First-principles data

Ta10Mo2Ni7 (space group Cmmm) by r2SCAN => mass per unit volume 14.20 g/cc, E_coh 6.71 eV/atom, electronic DOS g(EF) 0.87 per eV per atom
Hg3O2Cl2 (space group P2_1/c) by r²SCAN+rVV10 => mass per unit volume 8.61 g/cc, energy relative to competing phases -2 meV atom⁻¹, E_coh 2.14 eV/atom; vs experiment: density = 8.53 g/cm³ (monoclinic, black form)